Crystal  Space group  Case  Theory  Remark  σ_true at first loss of stability (elastic instability) [GPa]  Engineering shear strain at the onset of instability [%]
molybdenum disulfide  P63/mmc, No. 194  2H polytype, in shear on (10-10) along [-12-10], other stresses relaxed  r2SCAN+rVV10  not checked against measurements; approximate; only a few wavevectors were tested  9.98  14.5